DFT results

MACE-MPA-0 (machine-learned potential) run on hexagonal NiMn₅ (#194) finished: lowest zone-centre optic mode frequency (negative when imaginary) = 66.91 1/cm